We ran DFT (r2SCAN) on C_i at the asymmetric 104° (2 3̄ 5)/(1̄ 0 1̄) GB in NiSi (MnP type) (site ranked 47 of 147 from the most stable by a learned potential, 0.79 solute atoms per nm²) (remark: the solute changed the boundary's structure; may depend on the cell's size) and found that its minimum C-Si distance is 1.93 Å, its Bader-analysis charge state of the carbon solute (negative = electrons gained) is -2.10 e and its Voronoi volume of the C solute is 9.4 Å^3.